{"formula": "gallium nitride", "case": "lithium–iron defect pair (Li_Ga–Fe_Ga), charge +1, spin 3, about Cs symmetry, nucleus: Ga with 4 N at 1.93 to 1.96 Å, 3.2 Å from the atom with the most spin, mean of 2 alike, the lower in isotropic coupling's size of 2 such", "xc": "HSE06 hybrid DFT", "remark": "may be spin-contaminated", "CQ(⁶⁹Ga) [MHz]": 15.1, "η": 0.46, "local spin population from Voronoi analysis [electrons]": 0.006, "s-projected spin magnetization within the atom's PAW sphere [electrons]": -0.004, "PAW-sphere p spin population of the atom [electrons]": -0.003, "d-orbital spin population in the atom's PAW sphere [electrons]": 0.013}